HSE06, of the electrons alone, at long wavelengths predicts that cadmium orthosilicate [Pnma] has a birefringence Δn of 0.034 and a real part of the refractive index of 1.699. Experimentally, Cd2SiO4 (Fddd) has a size of the birefringence of 0.014 (at 589 nm).
r2SCAN, of the electrons alone, at long wavelengths gives Cu2ZnSiTeS3 [Cm] a birefringence Δn of 0.132 and a real part of the refractive index of 2.776.
r2SCAN, of the electrons alone, at long wavelengths gives Ag₂BeSiS₄ [Pc] a birefringence Δn of 0.073 and a real part of the refractive index of 2.417.
r2SCAN, of the electrons alone, at long wavelengths predicts that the titanium tin oxide Ti₂SnO₆ [P3̄1m] has a birefringence Δn of 0.272 and a real part of the refractive index of 2.375.
r2SCAN, of the electrons alone, at long wavelengths predicts that cubic perovskite barium tin oxide has a birefringence Δn of 0.000 and a real part of the refractive index of 2.085. In experiments on BaSnO3 (Pm-3m), the refractive index is 2.07.
r2SCANh, of the electrons alone, at long wavelengths gives Sr₆CaHf(BO₃)₆ [R3̄] a birefringence Δn of 0.020 and a real part of the refractive index of 1.718.
r2SCANh, of the electrons alone, at long wavelengths gives LiLa3Ti2O9 [P21/c] a birefringence Δn of 0.014 and a real part of the refractive index of 2.189.
r2SCANh, of the electrons alone, at long wavelengths predicts that In2AlP3 [Imm2] has a birefringence Δn of 0.016 and a real part of the refractive index of 2.873.
r2SCAN, of the electrons alone, at long wavelengths gives MgZnS2 [Pna21] a birefringence Δn of 0.023 and a real part of the refractive index of 2.119.
HSE06, of the electrons alone, at long wavelengths predicts that brownmillerite barium indium oxide has a birefringence Δn of 0.062 and a real part of the refractive index of 1.963.
HSE06, of the electrons alone, at long wavelengths gives the calcium niobium oxide Ca₄Nb₂O₉ [P2₁/c] a birefringence Δn of 0.054 and a real part of the refractive index of 1.983.
r2SCAN, of the electrons alone, at long wavelengths gives NbSbO₅ [Cc] a birefringence Δn of 0.100 and a real part of the refractive index of 2.025.